Simulation summary

According to r2SCAN+rVV10, MoO2Br2 adsorbed on a full inhibitor layer of bis(dimethylamino)dimethylsilane (bound by SiMe2(NMe2)2 → SiC4H12N* + C2H6N*; 1.3 per nm²), less one molecule per cell, on bare W(110) (1.48 nm² cell) has a shortest distance from the molecule's O to the surface's W of 2.08 Å, a shortest distance from the molecule's Mo to the surface's W of 2.54 Å, a height of the precursor's Mo above the undisturbed layer's top heavy atom of -1.3 Å and a net Bader charge of the adsorbed molecule of -1.73 e. At the r2SCAN+rVV10 level, HfCl4 adsorbed on a full inhibitor layer of ethanol (bound by EtOH → C2H5O* + ½ H2; 5.7 per nm²) on bare Ru(0001) (1.57 nm² cell) (remark: not checked against measurements; it binds more strongly between the inhibitors) shows a molecular adsorption energy (negative if bound) of -0.37 eV. At the transition-state theory on HSE06-D3(BJ)//r2SCAN+rVV10 level, the reaction C3H3N2* + H* → imidazole at a full inhibitor layer of imidazole (bound by imidazole + OH* → C3H3N2* + H2O; 3.3 per nm²) on amorphous HfO₂ surface with an OH density of 6.7 nm⁻² (1.19 nm² supercell) (remark: r2SCAN+rVV10 missed its lab check on layers' densities and losses; one patch of a glass that a learned potential made; other bonds change too; the loss may only thin the layer) shows a log10 of the net rate per site in s⁻¹, ignoring competing reactions (150 °C) of -5.0, a log10 of the net rate per site in s⁻¹, ignoring competing reactions (250 °C) of -0.6, a log10 of the net rate per site in s⁻¹, ignoring competing reactions (350 °C) of 2.4 and a log10 of the net rate per site in s⁻¹, ignoring competing reactions (450 °C) of 4.5. According to transition-state theory on r2SCAN+rVV10, the reaction MoO2(acac)2 → MoC10H14O5* + O* (MoO2(acac)2 = bis(acetylacetonato)dioxomolybdenum) on Si(100)-(2×1) with two H per dimer, one on each dimer atom (lateral cell area 2.36 nm², under 10 Pa of gas) (remark: this method missed its lab check on sticking probabilities; other bonds change too) has a log10 of the reverse rate constant in s⁻¹ (250 °C) of -0.6. At the transition-state theory on rev-vdW-DF2//r2SCAN+rVV10 (no better than guessing on published processes) level, the initial uptake of WF6 with no inhibitor on bare W(110) versus amorphous Si₃N₄ with 4.3 NH₂ and 4.3 NH per nm² (precursor partial pressure 10 Pa) (remark: this method missed its lab check on sticking probabilities; first steps on ideal surfaces, not a film's selectivity; one patch of a glass that a learned potential made; the slab has a lower form; this approach missed its lab check on selectivity) shows a log10 of the uptake rate on W(110) over that on Si3N4 (250 °C) of 0.7, a log10 of the uptake rate on W(110) over that on Si3N4 (400 °C) of 1.2 and a log10 of the uptake rate on W(110) over that on Si3N4 (550 °C) of 1.4. At the transition-state theory on HSE06-D3(BJ)//r2SCAN+rVV10 level, (cyclopentadienyl)tris(dimethylamido)hafnium adsorbed on β-Si₃N₄(0001) (surface coverage per nm²: 6.0 Cl, 6.0 NH) (lateral cell area 1.50 nm², under 10 Pa of gas) (remark: not checked against measurements) shows a log10 of the equilibrium fractional coverage by the intact molecule, ignoring reactions (250 °C) of -9.0. At the transition-state theory on rev-vdW-DF2//r2SCAN+rVV10 level, bis(ethylcyclopentadienyl)ruthenium adsorbed on a full inhibitor layer of aniline (bound by aniline → aniline*; 0.9 per nm²) on amorphous Al₂O₃ surface with 7.2 F atoms per nm² (lateral cell area 1.11 nm², under 10 Pa of gas) (remark: not checked against measurements; one patch of a glass that a learned potential made; the slab has a lower form; with estimated vibrations) shows a log10 of the equilibrium fractional coverage by the intact molecule, ignoring reactions (250 °C) of -7.7. At the transition-state theory on rev-vdW-DF2//r2SCAN+rVV10 level, the reaction InCp → In* + C5H5* (InCp = (cyclopentadienyl)indium) at a full inhibitor layer of butanethiol (bound by BuSH → C4H9S* + ½ H2; 5.9 per nm²) on bare Mo(110) (1.54 nm² cell, gas at 10 Pa) (remark: not checked against measurements; a higher saddle may lie on the way; from a constrained structure, not a true saddle; other bonds change too; the inhibitors move aside, over an unknown barrier; the product can fall back, so it assumes a further step that takes 1 s; the top may be a constrained point on the way into the layer; with estimated vibrations) shows a log10 of the net rate per site in s⁻¹, ignoring competing reactions (150 °C) of -31.9, a log10 of the net rate per site in s⁻¹, ignoring competing reactions (250 °C) of -28.4 and a log10 of the net rate per site in s⁻¹, ignoring competing reactions (350 °C) of -26.0.